DFT results

Within r2SCAN+rVV10//rev-vdW-DF2, the reaction Mo(PF3)4* → Mo(PF3)3* + PF3* on Mo(110) (remark: this method puts whole depositions too far uphill) is found to have a ΔE of reaction with adsorbates at infinite separation of -0.75 eV.

Within r2SCAN ΔSCF on r2SCAN+rVV10 geometries, a surface Hf atom (bonded to 6 O, and to Cl of the adsorbate; 1.7 Å below the adsorbate-free surface's top heavy atom) beside the adsorbed product of the step O-H* + O-HfCl3* → (O)2HfCl2* + HCl (earlier: HfCl4 binds at O-H and loses Cl as HCl) on hydroxylated m-HfO₂(1̄11) with terminal and bridging OH coverages of 2.3 and 2.3 nm⁻² (coverage 0.76 per nm²) (remark: its lab check passed, but had no case like this; the product may have lower forms; less sure for a transition metal in a compound) is found to have a Hf 4f7/2 chemical shift referenced to the substrate's own Hf 4f7/2 line of 0.35 eV, an initial-state Hf 4f7/2 chemical shift referenced to the substrate signal of 0.30 eV and a final-state contribution to the Hf 4f7/2 core-level shift relative to the substrate peak of 0.05 eV.

Within LAK ΔSCF on r2SCAN geometries, a Zn atom (with a share of the trapped electrons; neighbours O at 2.04, 2.04 and 2.07 Å; nearest metal Zn at 2.43 Å; 3.61 Å from the defect) at interstitial H (charge -1; as a hydroxyl; nearest metals Zn at 2.3 Å, Zn at 2.4 Å, Zn at 2.5 Å, In at 2.5 Å and Zn at 2.7 Å) in amorphous multicomponent oxide with In, Ga and Zn cations in a mole ratio of 2:1:3 (remark: not checked against measurements; a learned potential made the glass; it may ionize in a larger cell; metals trap two of the electrons, and in HSE06 such forms are almost never as stable as charge +1; includes a lasting rearrangement of the glass; without the cell's charged background, about 0.2 eV higher per unit of positive charge) is found to have a ΔEB(Zn 2p) with respect to the pristine-film Zn average of -0.46 eV.

a 3-atom Rh cluster on α-cristobalite SiO2(101) with 4.9 F per nm² (unreacted with the surface) was studied in DFT-PBEsol (remark: the same calculation in r2SCAN+rVV10 missed its lab check; rests on an intact structure that is metastable against reacting with the surface; the flat form isn't level), where its energy of the heaped or upright form less the flat-lying form equals 0.32 eV.

Within rev-vdW-DF2, O adatom on Si-terminated Mo₅Si₃(110) (remark: this method missed its lab check) is found to have a formation energy ΔEf with respect to gaseous H₂O and H₂ of -1.19 eV.

Within r2SCAN+rVV10 with PBEsol's Born charges and ε∞, a rocksalt MgO/BeO (001) superlattice (5 and 1 cation planes in turn, stress-free, space group P21, pseudocubic axes a ≤ b, single domain at 0 K and fixed strain) (remark: not checked against measurements; functionals give different space groups; r2SCAN+rVV10 misses the rise in permittivity seen in real (Be,Mg)O films) is found to have a mean zero-frequency dielectric permittivity ε(0) of 10.0, a static dielectric constant along the stacking direction of 11.5, a static dielectric constant along a of 9.18, an εb(0) of 9.41 and a static dielectric constant along c of 11.5.

Within LAK on r2SCAN geometries, a Ga atom (bonded to 4 O at 1.81 to 1.90 Å) (the lower in coupling of 2 such) in amorphous multicomponent oxide with In, Ga and Zn cations in a mole ratio of 1:3:2 (defect-free, quenched sample 7) (remark: such values missed their lab check; a learned potential made the glass) is found to have a C_Q(⁷¹Ga) of 10.5 MHz.

Within r2SCAN+rVV10, wurtzite AlN with Be on 16.7% of the cation sites and Si on 16.7% of the cation sites (stress-free, one quasi-random Al32Be8Si8N48 cell) (remark: this method missed its lab check) is found to have a high-frequency relative permittivity ε∞ perpendicular to c of 4.27 and a high-frequency dielectric constant parallel to the c axis of 4.46.

Within DFT (LDA), wurtzite AlN with Mg on 16.7% of the cation sites and Ti on 16.7% of the cation sites ((0001) film at +2% biaxial strain, one quasi-random Al32Mg8Ti8N48 cell) (remark: the same calculation in r2SCAN+rVV10 missed its lab check) is found to have a high-frequency relative permittivity ε∞ perpendicular to c of 5.41 and a high-frequency dielectric constant parallel to the c axis of 5.84.

A C atom (in C3H6O; bonded to O and 2 C, and to Si of the surface) of reacted acetone (inserted into a surface Si-Si bond) on Cl–Si(100)(2×1) with one Si–Cl bond per dimer atom (coverage 0.85 per nm²) was studied in HSE06 ΔSCF on r2SCAN+rVV10 geometries (remark: other products may be lower), where its C 1s binding energy (referenced to the vacuum level of the adsorbate-free surface, calibrated to one measured line) equals 291.22 eV.

Within DFT-PBEsol, O diffusion along the coincidence interface of Rh(111) with Al-terminated α-Al2O3(0001) (matched at 3:1 surface cells, rotated by 30°, Al2O3 strained by -2.2% and -2.2%) (remark: the same calculation in r2SCAN missed its lab check; an idealized interface; a lower path may exist; the cell's two interfaces act on each other across the thin layer) is found to have an oxygen interstitial migration energy in the [1̄01] direction of 1.25 eV and an oxygen interstitial migration energy in the [12̄1] direction of 1.25 eV.

Within r2SCAN+rVV10, polar orthorhombic (Pca21) HfO₂ with Mg on 3.12% of the cation sites and compensating vacancies on 1.56% of the O sites ((001) film at -1% biaxial strain, one quasi-random Hf31MgO63 cell, lowest unconstrained path found for polarization reversal in 32 formula units) is found to have a V‡ per cation site of 32.72 Å³ and a calculated VBM–CBM gap (at the transition state) of 4.47 eV.